Within PET-OMat-S (machine-learned potential), TiNb2Ge6 [C222] is found to have a compression modulus of 131 GPa.
Within r2SCAN meta-GGA, ordered Hf0.5Zr0.5NbSn [Fmm2, no. 42] is found to have a compression modulus of 133 GPa.
Within PET-OMAD-S (machine-learned potential), Ta2TiGe3Si3 [C2, no. 5] is found to have a compression modulus of 156 GPa.
InLaCa2Se3S [Pm, no. 6] was studied in MACE-MPA-0+D3(BJ) (machine-learned potential), where its compression modulus equals 40 GPa.
Ag3Rb3As2 [R-3m, no. 166] was studied in HSE06 hybrid DFT, where its compression modulus equals 21 GPa.
Mo3PtSeS3Te4 [R3m] was studied in PET-MAD-S 1.6 (machine-learned potential), where its compression modulus equals 64 GPa.
ScCaSe2 [P4/mmm, no. 123] was studied in DFT (PBEsol), where its compression modulus equals 69 GPa.
Within Stillinger-Weber (force field), ordered Zn0.25Hg0.75Te [Pmn21, no. 31] is found to have a compression modulus of 45 GPa.
Within PET-OMAD-S (machine-learned potential), Sc12Ir2Te3Se [P-6] is found to have a compression modulus of 77 GPa.
Within r2SCAN meta-GGA, AlCo5 [P-62m, no. 189] (remark: doubtful) is found to have a compression modulus of 201 GPa.
Sn8Au2NiCo [I4/mmm, no. 139] was studied in DFT (PBEsol), where its compression modulus equals 88 GPa.
MnCr5Ta6 [Immm, no. 71] was studied in SevenNet-0 (machine-learned potential), where its compression modulus equals 244 GPa.
InY4S3 [I4/mmm, no. 139] was studied in HSE06 hybrid DFT, where its compression modulus equals 79 GPa.
Within DFT (PBEsol), Al2GaB3N6 [P31m] is found to have a compression modulus of 250 GPa.
Within MACE-MPA-0 (machine-learned potential), Sc4Cu5Ag [Amm2] is found to have a compression modulus of 88 GPa.
Ir2NiGe4 [C2/m] was studied in MACE-MPA-0 (machine-learned potential), where its compression modulus equals 101 GPa.
ordered Sn0.25Ge1.75Te [Cm, no. 8] was studied in rVV10, where its compression modulus equals 36 GPa.
Within PET-OMat-S (machine-learned potential), Mg3ZnC4N8 [C2] is found to have a compression modulus of 62 GPa.
Mo3VHf2Si3 [Amm2, no. 38] was studied in MACE-MPA-0 (machine-learned potential), where its compression modulus equals 212 GPa.
Within PET-OMat-S (machine-learned potential), Al2IrHf [Cmcm, no. 63] is found to have a compression modulus of 145 GPa.
Within DFT (PBEsol), AgYSe2 [P-421m, no. 113] is found to have a compression modulus of 58 GPa.
Within DFT (PBEsol), ScAuSnS4 [Imma] is found to have a compression modulus of 82 GPa.
IrLu4La2Te2 [Amm2, no. 38] was studied in HSE06 hybrid DFT, where its compression modulus equals 53 GPa.
Within CHGNet 0.3.0 (machine-learned potential), SrFe2ZrO6 [Pmn21] (remark: not the ground state) is found to have a compression modulus of 130 GPa.